Calculations on KNd2Co2Si2 (I4/mmm) with r²SCAN+rVV10 yield a weighted surface energy γ̄ (Wulff shape) of 0.59 J/m2, a Wulff area fraction of the main facet family of 62 %, a Wulff shape flatness of 3.46, an elongation of the equilibrium morphology of 1, a sphericity (Wulff construction) of 0.72 and an energy of formation for a particle 5 nanometres in size of -0.332 eV atom⁻¹.
Calculations on triclinic SrPbAl4O2(BO3)4 (P-1, triclinic) with r2SCAN yield a weighted surface energy γ̄ (Wulff shape) of 0.45 J/m2, a Wulff area fraction of the main facet family of 42 %, a Wulff shape flatness of 1.4, an elongation of the equilibrium morphology of 2.86, a sphericity (Wulff construction) of 0.73 and an energy of formation for a particle 5 nanometres in size of -2.773 eV atom⁻¹.
Calculations on orthorhombic CsK5Mg6F18 (Cmcm, orthorhombic) with r²SCAN+rVV10 yield a weighted surface energy γ̄ (Wulff shape) of 0.35 J/m2, a Wulff area fraction of the main facet family of 64 %, a Wulff shape flatness of 3.6, an elongation of the equilibrium morphology of 1.01, a sphericity (Wulff construction) of 0.66 and an energy of formation for a particle 5 nanometres in size of -3.550 eV atom⁻¹.
Calculations on tetragonal Ta13W6Pb (I4/mmm, tetragonal) with r²SCAN+rVV10 yield a weighted surface energy γ̄ (Wulff shape) of 0.95 J/m2, a Wulff area fraction of the main facet family of 79 %, a Wulff shape flatness of 6.89, an elongation of the equilibrium morphology of 1, a sphericity (Wulff construction) of 0.52 and an energy of formation for a particle 5 nanometres in size of 0.204 eV atom⁻¹.
With r2SCAN, we obtain for triclinic Cs2Mg2PtTiSb2O12 (P-1, triclinic) a weighted surface energy γ̄ (Wulff shape) of 0.68 J/m2, a Wulff area fraction of the main facet family of 27 %, a Wulff shape flatness of 1.04, an elongation of the equilibrium morphology of 2.27 and an energy of formation for a particle 5 nanometres in size of -1.953 eV atom⁻¹.
Calculations on Pd15Se2 (P-4m2) with r2SCAN (remark: with most of the surface rearranged) yield a weighted surface energy γ̄ (Wulff shape) of 0.69 J/m2, a Wulff area fraction of the main facet family of 60 %, a Wulff shape flatness of 3.44, an elongation of the equilibrium morphology of 1, a sphericity (Wulff construction) of 0.73 and an energy of formation for a particle 5 nanometres in size of 0.052 eV atom⁻¹.
With r²SCAN+rVV10, we obtain for tetragonal Rb2CuAl4Si2 (I4/mmm, tetragonal) a weighted surface energy γ̄ (Wulff shape) of 0.27 J/m2, a Wulff area fraction of the main facet family of 77 %, a Wulff shape flatness of 5.95, an elongation of the equilibrium morphology of 1, a sphericity (Wulff construction) of 0.56 and an energy of formation for a particle 5 nanometres in size of -0.058 eV atom⁻¹.
With r2SCAN, we obtain for monoclinic KCa2Ta3O10 (P2_1/m, monoclinic) (remark: with most of the surface rearranged) a weighted surface energy γ̄ (Wulff shape) of 0.60 J/m2, a Wulff area fraction of the main facet family of 62 %, a Wulff shape flatness of 3.3, an elongation of the equilibrium morphology of 1.03, a sphericity (Wulff construction) of 0.70 and an energy of formation for a particle 5 nanometres in size of -3.094 eV atom⁻¹.
With r2SCAN, we obtain for Y13N15 (P4/mmm) a weighted surface energy γ̄ (Wulff shape) of 0.34 J/m2, a Wulff area fraction of the main facet family of 78 %, a Wulff shape flatness of 7.01, an elongation of the equilibrium morphology of 1, a sphericity (Wulff construction) of 0.51 and an energy of formation for a particle 5 nanometres in size of -1.698 eV atom⁻¹.
With r2SCAN, we obtain for tetragonal CaYCoRuSi2 (P-4m2, tetragonal) a weighted surface energy γ̄ (Wulff shape) of 0.90 J/m2, a Wulff area fraction of the main facet family of 58 %, a Wulff shape flatness of 2.99, an elongation of the equilibrium morphology of 1, a sphericity (Wulff construction) of 0.76 and an energy of formation for a particle 5 nanometres in size of -0.513 eV atom⁻¹.
With r²SCAN+rVV10, we obtain for orthorhombic CsZr8Si8Sb4Te4 (Cmmm, orthorhombic) a weighted surface energy γ̄ (Wulff shape) of 0.65 J/m2, a Wulff area fraction of the main facet family of 63 %, a Wulff shape flatness of 3.57, an elongation of the equilibrium morphology of 1.04, a sphericity (Wulff construction) of 0.71 and an energy of formation for a particle 5 nanometres in size of -0.673 eV atom⁻¹.
With r2SCAN, we obtain for tetragonal W25Mo3GeAs (P4mm, tetragonal) a weighted surface energy γ̄ (Wulff shape) of 1.49 J/m2, a Wulff area fraction of the main facet family of 70 %, a Wulff shape flatness of 4.45, an elongation of the equilibrium morphology of 1, a sphericity (Wulff construction) of 0.63 and an energy of formation for a particle 5 nanometres in size of 0.272 eV atom⁻¹.